SnZrSr<sub>2</sub>O<sub>6</sub> (Fm-3m, no. 225) / PBEsol / total energy with respect to the Pmm2 structure -17.78 meV atom⁻¹
ordered PbS<sub>0.5</sub>Se<sub>0.5</sub> (P4/mmm, no. 123) / PBEsol / total energy with respect to the Pmm2 structure 0.00 meV atom⁻¹
NbTaK<sub>2</sub>O<sub>6</sub> (Fm-3m, no. 225) / PBE (remark: doubtful: it includes the strain energy of another functional's geometry) / total energy with respect to the Pmm2 structure 2.63 meV atom⁻¹
Zr<sub>2</sub>SrBaO<sub>6</sub> (Cmmm, no. 65) / rigid-ion Morse (force field) (remark: doubtful) / total energy with respect to the Pmm2 structure 0.29 meV atom⁻¹
CoAl (Pmm2), started as Pm / PBEsol (remark: doubtful: it includes the strain energy of another functional's geometry) / total energy with respect to the Pmm2 structure 0.11 meV atom⁻¹
TiHfPb<sub>2</sub>O<sub>6</sub> (R3m, no. 160) / revPBE (remark: doubtful: it includes the strain energy of another functional's geometry) / total energy with respect to the Pmm2 structure 10.95 meV atom⁻¹
ordered Ti<sub>0.5</sub>Hf<sub>0.5</sub> (R-3m, no. 166) / r2SCAN (remark: doubtful: it includes the strain energy of another functional's geometry) / total energy with respect to the Pmm2 structure 127.7 meV atom⁻¹
ordered PbS<sub>0.25</sub>Se<sub>0.75</sub> (Pmm2, no. 25), Pm starting geometry / PET-MAD-S 1.6 (machine-learned potential) (remark: doubtful: it includes the strain energy of another functional's geometry) / total energy with respect to the Pmm2 structure -0.03 meV atom⁻¹
ordered Mg<sub>0.5</sub>Zn<sub>0.5</sub>O (P3m1, no. 156) / PET-OMAD-S (machine-learned potential) / total energy with respect to the Pmm2 structure 4.50 meV atom⁻¹
TiZrBa<sub>2</sub>O<sub>6</sub> (Fm-3m, no. 225) / PW91 (remark: doubtful: it includes the strain energy of another functional's geometry) / total energy with respect to the Pmm2 structure -6.43 meV atom⁻¹
Pb2ZrTiO6 (P4mm) / PW91 / total energy with respect to the Pmm2 structure -8.03 meV atom⁻¹
Ta2O5 (Pbam) / SevenNet-0 (machine-learned potential) (remark: doubtful) / total energy with respect to the Pmm2 structure 25.99 meV atom⁻¹
Re<sub>3</sub>Mo (P-6m2, no. 187) / SCAN (remark: doubtful: it includes the strain energy of another functional's geometry) / total energy with respect to the Pmm2 structure -7.62 meV atom⁻¹
TiZrSr<sub>2</sub>O<sub>6</sub> (I4/m, no. 87) / PBE / total energy with respect to the Pmm2 structure -19.39 meV atom⁻¹
NbTiN<sub>2</sub> (P4/mmm, no. 123) / LDA (remark: doubtful: it includes the strain energy of another functional's geometry) / total energy with respect to the Pmm2 structure -110.7 meV atom⁻¹
TiZrSn<sub>2</sub>O<sub>6</sub> (P4mm, no. 99) / PBEsol+U (remark: doubtful: it includes the strain energy of another functional's geometry) / total energy with respect to the Pmm2 structure -8.05 meV atom⁻¹